{"formula": "MgCdIn", "sg": "F-43m", "xc": "HSE12s", "calculated bandgap [eV]": 0.00}
{"formula": "RbTcF6", "sg": "Fm-3m", "xc": "r²SCAN", "average volume per atom [A^3/atom]": 25.6}
{"formula": "GeAs2Te4", "sg": "R-3m", "case": "+2.4% biaxial strain in the (0001) plane", "xc": "r²SCAN+rVV10", "remark": "doubtful", "ΔE vs. the undeformed cell [meV per atom]": 9.132}
{"formula": "LuPdCuSn", "sg": "F-43m", "case": "keeping the ScPdCuSn lattice", "xc": "HSE", "calculated bandgap [eV]": 0.00}